Simulation summary

formula, space group, case, theory, electron affinity [eV]
cubic zinc peroxide(110), -, 6.9 Å film, GGA-PBEsol, 4.20
CdI2-type silicon disulfide, -, "2D sheet, 1 layer", DFT-LDA, 5.29
In₄NP₃, -, "slab cut parallel to the (112̄0) plane, about 10 Å thick, with Sb for the outermost P", r²SCAN, 4.18
CuIrS₂(100), "P2/m, #10", 17.7 Å film, MVS, 2.84